Computed values

According to r²SCAN+rVV10, trigonal MgPd2In2 (space group P-3m1) has a width of the hyperbolic energy window of 0.00 eV, a chroma C* of 11, a CIELAB L* of 70, an a* of 5, a b* of -10 and a lowest plasma energy E_p over electric-field directions of 6.56 eV.

At the r2SCAN level, tetragonal LiAl2 (space group I41/amd) shows a width of the hyperbolic energy window of 0.00 eV, a chroma C* of 3, a CIELAB L* of 90, an a* of -2, a b* of -2 and a lowest plasma energy E_p over electric-field directions of 5.59 eV.

At the r2SCAN level, tetragonal NaGeTe (space group P4/nmm) shows a width of the hyperbolic energy window of 0.22 eV, a chroma C* of 5, a CIELAB L* of 76, an a* of 1, a b* of -5 and a lowest plasma energy E_p over electric-field directions of 0.91 eV.

At the r2SCAN level, cubic RhIrP (space group F-43m) shows a width of the hyperbolic energy window of 0.00 eV, a chroma C* of 5, a CIELAB L* of 74, an a* of 1, a b* of -5 and a lowest plasma energy E_p over electric-field directions of 7.40 eV.

According to r2SCAN, cubic Mg2PdCd (space group Fm-3m) has a width of the hyperbolic energy window of 0.00 eV, a chroma C* of 9, a CIELAB L* of 88, an a* of -8, a b* of -3 and a lowest plasma energy E_p over electric-field directions of 8.05 eV.

According to r2SCAN, YCuSi (space group P63/mmc) has a width of the hyperbolic energy window of 0.17 eV, a chroma C* of 24, a CIELAB L* of 74, an a* of 9, a b* of 22 and a lowest plasma energy E_p over electric-field directions of 2.14 eV.

At the r²SCAN+rVV10 level, tetragonal Li5Hg2Bi (space group P4/mmm) shows a width of the hyperbolic energy window of 0.00 eV, a chroma C* of 11, a CIELAB L* of 79, an a* of 3, a b* of 10 and a lowest plasma energy E_p over electric-field directions of 4.90 eV.

At the r2SCAN level, hexagonal BaNiP (space group P-6m2) shows a width of the hyperbolic energy window of 0.48 eV, a chroma C* of 21, a CIELAB L* of 70, an a* of 11, a b* of 18 and a lowest plasma energy E_p over electric-field directions of 0.93 eV.

According to r²SCAN+rVV10, YBH (space group Cmcm) has a width of the hyperbolic energy window of 0.46 eV, a chroma C* of 9, a CIELAB L* of 59, an a* of 7, a b* of -5 and a lowest plasma energy E_p over electric-field directions of 3.27 eV.

According to r2SCAN, NbAs (space group I41md) has a width of the hyperbolic energy window of 0.00 eV, a chroma C* of 3, a CIELAB L* of 75, an a* of 2, a b* of 2 and an α_sol (flat surface) of 49 %.

According to r²SCAN+rVV10, orthorhombic BaPbBiSb (space group Pmmm) has a width of the hyperbolic energy window of 0.00 eV, a chroma C* of 6, a CIELAB L* of 88, an a* of -2, a b* of 6 and a lowest plasma energy E_p over electric-field directions of 4.36 eV.

According to r²SCAN+rVV10, MAX-phase Ti2GaN has a width of the hyperbolic energy window of 0.00 eV, a chroma C* of 4, a CIELAB L* of 79, an a* of -4, a b* of 1 and a lowest plasma energy E_p over electric-field directions of 3.63 eV.

At the r2SCAN level, trigonal ordered Ba0.5Sr1.5Pt (space group P-3m1) shows a width of the hyperbolic energy window of 0.00 eV, a chroma C* of 25, a CIELAB L* of 69, an a* of 8, a b* of 24 and a lowest plasma energy E_p over electric-field directions of 2.22 eV.

At the r2SCAN level, tetragonal Mo3Si2 (space group P4/mbm) shows a width of the hyperbolic energy window of 0.00 eV, a chroma C* of 4, a CIELAB L* of 79, an a* of 2, a b* of 3 and a lowest plasma energy E_p over electric-field directions of 4.53 eV.

At the r2SCAN level, AgSn4As4P (space group R-3m) shows a width of the hyperbolic energy window of 0.00 eV, a chroma C* of 5, a CIELAB L* of 85, an a* of 0.00, a b* of -5 and a lowest plasma energy E_p over electric-field directions of 4.99 eV.

According to r²SCAN+rVV10, rhombohedral KBi2Po2 (space group R-3m) has a width of the hyperbolic energy window of 0.41 eV, a chroma C* of 13, a CIELAB L* of 71, an a* of -5, a b* of -12 and a lowest plasma energy E_p over electric-field directions of 0.93 eV.

According to r²SCAN+rVV10, PtPbBi (space group F-43m) has a width of the hyperbolic energy window of 0.00 eV, a chroma C* of 18, a CIELAB L* of 80, an a* of 8, a b* of 16 and a lowest plasma energy E_p over electric-field directions of 6.73 eV.

According to r²SCAN+rVV10, tetragonal Li6HgBi (space group P4/mmm) has a width of the hyperbolic energy window of 0.00 eV, a chroma C* of 18, a CIELAB L* of 62, an a* of -7, a b* of -17 and a lowest plasma energy E_p over electric-field directions of 4.55 eV.

According to r²SCAN+rVV10, B2 InTe has a width of the hyperbolic energy window of 0.00 eV, a chroma C* of 29, a CIELAB L* of 67, an a* of 21, a b* of -20 and a lowest plasma energy E_p over electric-field directions of 6.51 eV.

At the r2SCAN level, Sc4Se4S (space group I4/m) shows a width of the hyperbolic energy window of 0.00 eV, a chroma C* of 13, a CIELAB L* of 50, an a* of -7, a b* of -10 and a lowest plasma energy E_p over electric-field directions of 3.44 eV.

According to r2SCAN, tetragonal Pt2NiGe (space group I4/mcm) has a width of the hyperbolic energy window of 0.00 eV, a chroma C* of 6, a CIELAB L* of 85, an a* of -3, a b* of 5 and a lowest plasma energy E_p over electric-field directions of 1.50 eV.

At the r2SCAN level, RhSn4 (space group P3121) shows a width of the hyperbolic energy window of 0.00 eV, a chroma C* of 2, a CIELAB L* of 84, an a* of 1, a b* of 1 and a lowest plasma energy E_p over electric-field directions of 1.89 eV.

At the r2SCAN level, trigonal AcAlI (space group P-3m1) shows a width of the hyperbolic energy window of 0.36 eV, a chroma C* of 7, a CIELAB L* of 65, an a* of -6, a b* of 4 and a lowest plasma energy E_p over electric-field directions of 0.61 eV.

According to r2SCAN, HgCd2 (space group I4/mmm) has a width of the hyperbolic energy window of 0.00 eV, a chroma C* of 5, a CIELAB L* of 91, an a* of 0.00, a b* of -4 and a lowest plasma energy E_p over electric-field directions of 7.95 eV.

At the r2SCAN level, tetragonal BaMgHg (space group P4/nmm) shows a width of the hyperbolic energy window of 0.00 eV, a chroma C* of 5, a CIELAB L* of 76, an a* of 4, a b* of -3 and a lowest plasma energy E_p over electric-field directions of 1.85 eV.

At the r2SCAN level, ZrPtSi (space group Pnma) shows a width of the hyperbolic energy window of 0.00 eV, a chroma C* of 4, a CIELAB L* of 76, an a* of 3, a b* of 3 and an α_sol (flat surface) of 48 %.

At the r2SCAN level, cubic Pd2HgPb (space group Fm-3m) shows a width of the hyperbolic energy window of 0.00 eV, a chroma C* of 9, a CIELAB L* of 81, an a* of 1, a b* of 9 and a lowest plasma energy E_p over electric-field directions of 6.48 eV.

At the r²SCAN+rVV10 level, hexagonal ZrBe2 (space group P6/mmm) shows a width of the hyperbolic energy window of 0.00 eV, a chroma C* of 16, a CIELAB L* of 75, an a* of 6, a b* of 15 and a lowest plasma energy E_p over electric-field directions of 4.40 eV.

At the r2SCAN level, MgWB4 (space group Cmmm) shows a width of the hyperbolic energy window of 0.00 eV, a chroma C* of 2, a CIELAB L* of 73, an a* of 0.00, a b* of -2 and a lowest plasma energy E_p over electric-field directions of 1.67 eV.

According to r2SCAN, SrCaPb (space group P63/mmc) has a width of the hyperbolic energy window of 0.00 eV, a chroma C* of 6, a CIELAB L* of 80, an a* of -6, a b* of 3 and an α_sol (flat surface) of 52 %.

At the r²SCAN+rVV10 level, Lu4Ni2C4N (space group Pmm2) shows a width of the hyperbolic energy window of 0.00 eV, a chroma C* of 9, a CIELAB L* of 72, an a* of 1, a b* of 9 and a lowest plasma energy E_p over electric-field directions of 2.01 eV.

According to r2SCAN, rhombohedral SrNiCuSi (space group R3m) has a width of the hyperbolic energy window of 0.66 eV, a chroma C* of 11, a CIELAB L* of 75, an a* of 10, a b* of 4 and a lowest plasma energy E_p over electric-field directions of 1.46 eV.